Calculated properties

adsorbate-free monoclinic WO3(001) surface, ordered monolayer of the thiol C12H10S (R-SH → RS* + H*, R = biphenyl-4-yl, H* on a surface anion); BEEF-vdW on rev-vdW-DF2 geometries (remark: not checked against measurements; a small difference, which magnifies errors; at one density or more, protons moved, so the layer isn't quite the equation's product); differential reaction energy per molecule from 1.84 to 3.69 molecules/nm² (negative = favorable): -1.0 eV
gas-phase dissociative ionization e⁻ + SnMe3(dmp) → SnMe2(dmp)⁺ + CH3 + 2 e⁻, dmp: 3-dimethylaminopropyl; PBE0-D3(BJ)//ωB97X-D3(BJ) (remark: not checked against measurements); thermochemical threshold at 0 K: 7.26 eV
process e⁻ + SnF(OH) → SnF⁻ + OH (DEA, gas phase); ωB97M-V//ωB97X-D3(BJ) (remark: not checked against measurements); thermochemical threshold at 0 K: 3.05 eV
(101)-oriented alpha-cristobalite SiO2 with 4.9 Q3 Si-OH surface sites per nm², band of the O-H stretch of OH bonded to Hf (the 2nd highest in wavenumber of 3 such; one mode per cell) at the reacting site before the step Hf-O-H* + ZrCl4 → Hf-O-ZrCl3* + HCl (earlier: HfCl4 binds at O-H and loses Cl as HCl, then H2O replaces the grafted group's Cl with OH, releasing HCl (three times)), 1.6 nm² supercell; PBEsol (remark: not checked against measurements); surface-normal component of the infrared intensity per cell: 0.8 km/mol
(0001) surface of β-Si3N4 covered by 6.0 NH2 and 6.0 NH per nm², reaction N-H* + SiMe3(NC4H8) → N-SiMe3* + pyrrolidine (first ligand exchange), surface cell area 1.50 nm²; r2SCAN+rVV10 (remark: this method missed its lab check on barriers); activation energy with respect to the adsorbed reactant: 1.65 eV; ΔE‡ measured from the infinitely separated reactants: 1.00 eV; reverse activation barrier measured from the adsorbed final state: 1.70 eV; overall kinetic barrier for reaction and desorption (largest cumulative climb between any state and a later one): 1.65 eV
dissociation of adsorbed CH3C(O)CHC(CH2)O into CH3CCHC(CH2)O* and O* on Al-terminated θ-CuAl2(001); RPBE//rev-vdW-DF2; ETS − EIS, with the adsorbed reactant as initial state: 0.22 eV
monoclinic HfO2, Cr(Hf), M_tot = 3 μ_B at q = -1, M_tot = 4 μ_B at q = -2; DD-r2SCAN; ΔQ (-1/-2): 5.92 amu^½ Å; peak atomic displacement for the -1/-2 charge-state pair: 0.62 Å
anatase-phase TiO2, pseudomorphic (001) layer, biaxial strain ε∥ = -3%, I41/amd, indexed on the ideal anatase cell with b ≥ a; LDA (remark: not checked against measurements; its symmetry isn't settled); unit cell parameter a: 3.630 Å; cell parameter along the b axis: 3.630 Å; unit cell parameter c: 9.952 Å; volume per f.u.: 32.79 Å^3